DFT results

the reaction CCHCH(O)CHCHC* + O* → CCHCHC(O)CHC* + OH* on the Ru(10-15) surface was studied in harmonic transition-state theory on rev-vdW-DF2 (remark: this method missed its lab check on barriers; a much lower path may exist), where its log10 of the forward rate constant in s⁻¹ (200 °C, per site at unit coverages) equals -8.7, its log10 of the forward rate constant in s⁻¹ (300 °C, per site at unit coverages) equals -4.8, its log10 of the forward rate constant in s⁻¹ (400 °C, per site at unit coverages) equals -2.0 and its log10 of the backward rate constant in s⁻¹ (300 °C, per site at unit coverages) equals -8.4.